Simulation summary

P4mm BaTiO3(100) on P4/nmm LaOF(001), fit 4 by r²SCAN+rVV10 -> work of separation 1.35 J/m², shortest distance across 1.99 Å, interface dipole -0.0242 eV
Mg(0001) (P63/mmc)/BaTiO3(11-20) (R3m) stack by r²SCAN+rVV10 (remark: this method failed a lab check: work of separation) -> work of separation 1.21 J/m²
Mg(0001) (P63/mmc)/K2Te(111) (Fm-3m) stack by r²SCAN+rVV10 (remark: this method failed a lab check: work of separation) -> work of separation 0.237 J/m²
Fm-3m Au(111) on Fm-3m PtIn2(111) by r²SCAN+rVV10 -> work of separation 1.95 J/m², shortest distance across 2.61 Å, contact potential 0.951 eV